First-principles data

Compound	Space group	Case	Theory	Outward displacement from the bulk site (normal to the vicinal surface) [Å]	Mean change in its bond lengths from the bulk [%]	Centre of its occupied d states (relative to the Fermi level) [eV]	Atomic magnetic moment [μB]
Co	P63/mmc	step along [1-210] (that of faces tilted towards (10-10)) on the (10-11) surface, unreconstructed, terrace ending in a close pair of planes, one layer high, from the vicinal (30-32) surface with terraces 12.5 Å wide, second lowest-energy edge termination in PBEsol, whose least coordinated atom is Co with 6 neighbours, mean over the Co atoms with 9 neighbours within 2.92 Å	DFT-PBEsol	-0.02	-0.6	-2.04	1.70